DFT results

Q: What does PET-MAD-S 1.6 (machine-learned potential) give for Zn2Pb3SeSTe3 (space group Cm)?
A: The enthalpy of formation is -0.52 eV atom⁻¹.

Task: estimate the HSE result for Ga<sub>2</sub>LaNi<sub>4</sub>Zr (space group P-6m2).
Answer: enthalpy of formation -0.54 eV atom⁻¹

Task: estimate the GGA-PBEsol result for CaCu4P2 (space group R-3m).
Answer: enthalpy of formation -0.45 eV atom⁻¹

Task: estimate the WC result for Cs2RbRhCl6 (space group Fm-3m) (remark: doubtful: it includes the strain energy of another functional's geometry).
Answer: enthalpy of formation -1.52 eV atom⁻¹

Task: estimate the PET-OMAD-S (machine-learned potential) result for GeSi<sub>5</sub> (space group I-4m2).
Answer: enthalpy of formation 0.00 eV atom⁻¹

Q: What does GGA-PBEsol give for Ag<sub>2</sub>BiTe<sub>4</sub>Y (space group P2/m)?
A: The enthalpy of formation is -0.47 eV atom⁻¹.

Task: estimate the AM05 result for AlCaGaLaSi<sub>2</sub> (space group C2/m) (remark: doubtful: it includes the strain energy of another functional's geometry).
Answer: enthalpy of formation -0.54 eV atom⁻¹

Q: What does r²SCAN give for NZnZr<sub>2</sub> (space group Cmcm)?
A: The enthalpy of formation is -1.15 eV atom⁻¹.

Q: What does r²SCAN give for Ni5AuAg2 (space group Fmm2) (remark: doubtful)?
A: The enthalpy of formation is 0.25 eV atom⁻¹.

Q: What does r²SCAN give for Ge<sub>2</sub>NbSb<sub>2</sub>Zr (space group P4mm)?
A: The enthalpy of formation is -0.51 eV atom⁻¹.

Q: What does GGA-PBEsol give for AgCuAlIn3 (space group I212121)?
A: The enthalpy of formation is -0.01 eV atom⁻¹.

Task: estimate the MACE-MPA-0 (machine-learned potential) result for Cu<sub>4</sub>HfZn (space group F-43m).
Answer: enthalpy of formation -0.15 eV atom⁻¹

Task: estimate the WC result for Li2Ga2SeS3 (space group C2).
Answer: enthalpy of formation -0.99 eV atom⁻¹

Q: What does HSE give for AlH<sub>5</sub>Li<sub>2</sub> (space group P4/mmm)?
A: The enthalpy of formation is -0.12 eV atom⁻¹.

Task: estimate the r²SCAN result for AgIn3P2Se2 (space group P-4m2).
Answer: enthalpy of formation -0.45 eV atom⁻¹

Q: What does r²SCAN+rVV10 give for HfSi6C2Ge5 (space group R3m)?
A: The enthalpy of formation is 0.14 eV atom⁻¹.